DFT results

Calculations on Zr substituting for Hf in Hf3NbN4 [Pm-3m] (8.33% Zr) with r²SCAN yield a near-Fermi-level density of states (DOS, window half-width ≈ 0.4 eV) of 0.383 states/eV per atom.

Calculations on La2YAlO6 [P21] with SevenNet-0 (machine-learned potential) yield a v_t (polycrystal) of 2.987 km/s and a θ_D^el of 400.7 K.

Calculations on In_{Si} (next to 4 Ge) in Si4CGe3 [R3m, no. 160] (6.25% In substitution) with GFN1-xTB (tight binding) yield a near-Fermi-level density of states (DOS, window half-width ≈ 0.4 eV) of 0.208 states/eV per atom.

Calculations on Zr_{Hf} in hafnium silicate [I41/amd, no. 141] (1 out of 6) with PBE yield an a-axis length of 6.630 Å, a cell length c of 6.010 Å, an average distance from the dopant site to its 8 nearest neighbors of 2.213 Å and a volumetric strain based on volume per atom of 0.346 %.

With PBE, we obtain for K2CuAs [Cmcm, no. 63] an atomic volume of 28.8 Å³ per atom.

With PBEsol, we obtain for an orthorhombic barium iodide(001) slab [Pnma, no. 62] (5.3 Å thick film) a CBM depth below vacuum of 2.68 eV.

With r²SCAN, we obtain for neutral V_{As} in a sheet of TaAsBr (36-atom supercell) (remark: doubtful) a vacuum work function of 3.88 eV.

Calculations on a cadmium oxide(001) slab [Fm-3m, no. 225] (9.4 Å thick film) with LDA (remark: doubtful) yield a vacuum work function of 5.22 eV.

With LDA, we obtain for the (010) surface of orthorhombic MnCoSi [Pnma] (5.4 Å film) (remark: doubtful: it includes the strain energy of another functional's geometry) a specific surface energy of 3.14 J m⁻².

With LDA, we obtain for Fe substituting for Mn in KLiMnO2 [C2/m] (1 in 6) (remark: doubtful: the moment doesn't fit the electron count, so bands are partly filled on this k-mesh) a total magnetization of the cell of 28.44 μB and a maximum local spin moment of 3.606 μB.

With r²SCAN, we obtain for the (100) surface of WMo6 [C2/m] (9.0 Å film) (remark: doubtful: it includes the strain energy of another functional's geometry) a specific surface energy of 3.16 J m⁻².

Calculations on neutral V_{Si} in Mg2GeSiN4 [I-4, no. 82] (40 atoms per supercell, pure elements as reference) with r²SCAN yield a defect formation energy of 11.28 eV.

Calculations on a freestanding sheet of ordered In0.5Ga0.5Se [P3m1, no. 156] (1 layer thick) with r2SCAN+D3(BJ) yield a calculated smallest direct gap of 2.096 eV.

With r²SCAN, we obtain for P_{As} (site 1 of 2) in Pd2As [P31m, no. 157] (1 out of 9) a near-Fermi-level density of states (DOS, window half-width ≈ 0.4 eV) of 0.502 states/eV per atom.

Calculations on the (100) surface of InGaAlSb3 [Imm2] (8.9 Å film) with AM05 yield a CBM depth below vacuum of 3.71 eV.

Calculations on a CoNiAs2(11-20) slab [P-3m1, no. 164] (7.2 Å thick film) with MACE-MPA-0 (machine-learned potential) yield a specific surface energy of 1.06 J m⁻².